Calculated properties

With rev-vdW-DF2 on r²SCAN+rVV10 geometries, we obtain for the reaction Si-O + H2O → Si-OH + H-O of one molecule with one Si-O bond in OSG network (SiCOH) of composition Si30C10O55H30 with a third as many CH3 groups as silicon atoms (at one 1.63 Å bond selected for a low product energy, attacked Si coordinated by 3 O and 1 C, leaving O by 2 Si, Si–O–Si angle 151°) (remark: barely checked against measurements; the glass is a bond-switching model; probably about 0.2 eV too low, to judge by coupled cluster on molecules) a transition-state energy (relative to the free gas and the empty glass) of 0.94 eV and an activation barrier (from the molecule's lowest state beside the bond) of 0.84 eV.

Calculations on the reaction C (adatom) + Ge (top layer) → C (top layer) + Ge (adatom) (an adatom's exchange into the top layer) on otherwise bare Si(001)-2×1 surface with a full top layer of Ge atoms (A = 2.36 nm² per surface cell) with r²SCAN+rVV10 yield a zero-point correction to the activation barrier of -0.02 eV and a zero-point correction to the reaction energy of 0.00 eV.